compound & space group & case & method & remark & result \\
\hline
tin dioxide & #227 & +3% shear deformation between [110] and [001] & DFT-PBEsol & - & total energy per atom referenced to zero strain 2.977 meV atom⁻¹; shear stress 2.131 GPa \\
ordered In0.8Al0.1Ga0.1As & #8 & uniaxial strain ∥ [010]: -1% & DFT-PBEsol & - & total energy per atom referenced to zero strain 0.594 meV atom⁻¹; stress along the uniaxial loading direction (positive for tension) -0.660 GPa \\
AlAs6GaIn4 & #8 & biaxially strained by -1.6% in the (001) plane & DFT-r2SCAN & - & total energy per atom referenced to zero strain 5.672 meV atom⁻¹; mean biaxial stress (tension positive) -2.145 GPa \\
ordered Zn0.5Cd0.5Se2 & #14 & +4.5% shear deformation between [001] and [010] & CHGNet 0.3.0+D3(BJ) (machine-learned potential) & - & total energy per atom referenced to zero strain 0.865 meV atom⁻¹; shear stress 0.244 GPa \\
Ag4AlAu4 & #8 & biaxially strained by +2% in the (001) plane & EAM (force field) & - & total energy per atom referenced to zero strain 3.211 meV atom⁻¹; mean biaxial stress (tension positive) 1.406 GPa \\
O12Sc6W & #148 & biaxially strained by +1.2% in the (0001) plane & DFT-PBEsol & - & total energy per atom referenced to zero strain 2.804 meV atom⁻¹; mean biaxial stress (tension positive) 3.588 GPa \\
Pb4Se3SnTe2 & #107 & biaxially strained by +2% in the (001) plane & DFT-PBEsol & - & total energy per atom referenced to zero strain 9.468 meV atom⁻¹; mean biaxial stress (tension positive) 2.409 GPa \\
CuGaMg4 & #97 & biaxially strained by +0.8% in the (110) plane & vdW-DF-cx & doubtful & total energy per atom referenced to zero strain 0.738 meV atom⁻¹ \\
As4Ga4HgSe & #160 & uniaxial strain ∥ [1-100]: +2.4% & DFT-r2SCAN & - & total energy per atom referenced to zero strain 4.106 meV atom⁻¹; stress along the uniaxial loading direction (positive for tension) 2.357 GPa \\
Mg2C & Fm-3m & -1% uniaxial strain along [111] & PET-OMat-S (machine-learned potential) & - & total energy per atom referenced to zero strain 0.507 meV atom⁻¹; stress along the uniaxial loading direction (positive for tension) -1.190 GPa \\
AgCu8 & #162 & uniaxial strain ∥ [1-100]: +0.5% & DFT-PBEsol & - & total energy per atom referenced to zero strain 0.141 meV atom⁻¹; stress along the uniaxial loading direction (positive for tension) 0.880 GPa \\
BiO4Y & #141 & biaxially strained by -0.8% in the (001) plane & DFT-PBEsol & - & total energy per atom referenced to zero strain 1.345 meV atom⁻¹; mean biaxial stress (tension positive) -1.492 GPa \\